Sc8CP3S4 (space group R-3m, rhombohedral)
functional: r2SCAN
bulk resistivity times mean free path along the axis where the product is largest: 19.9 ×10⁻¹⁶ Ω m²

CsH2PO4 (space group P21)
functional: r2SCAN shifted to the HSE06 gap
optical absorption edge at 1 μm⁻¹ (direct transitions only): 8.24 eV
calculated absorption threshold measured from the band-gap energy: 1.17 eV
optical absorption edge at 10 μm⁻¹ (direct transitions only): 8.99 eV
direct absorption coefficient at 589 nm: 0.00 per μm
ideal solar cell efficiency for a 0.5 μm thick absorber with direct absorption only: 0.0 %

CoPdPt2O6 (space group Cmmm, orthorhombic)
functional: r2SCAN+U
E_f: -0.9 eV atom⁻¹

CoRh14Pt (space group Amm2, orthorhombic)
functional: r2SCAN
mean atomic volume: 14 Å3/atom

Sc3Mg3PtSi2 (space group P-62m, hexagonal)
functional: r2SCAN
N(E_F) including spin-orbit coupling: 0.26 per eV per atom
atomisation energy per atom including spin-orbit effects: 4.26 eV atom⁻¹

C10H16O3 (space group P21, monoclinic)
functional: HSE06
calculated minimum direct energy gap: 5.83 eV
calculated band gap with SOC: 5.79 eV

Tl2NiBr5 (space group I4mm, tetragonal)
functional: r2SCAN+U+rVV10
mean atomic volume: 31 Å3/atom

Fr2KAl3F12 (space group R-3m, rhombohedral)
functional: r2SCAN shifted to the HSE06 gap
optical absorption edge at 1 μm⁻¹ (direct transitions only): 9.19 eV
calculated absorption threshold measured from the band-gap energy: 0.21 eV
optical absorption edge at 10 μm⁻¹ (direct transitions only): 10.17 eV
direct absorption coefficient at 589 nm: 0.00 per μm
ideal solar cell efficiency for a 0.5 μm thick absorber with direct absorption only: 0.0 %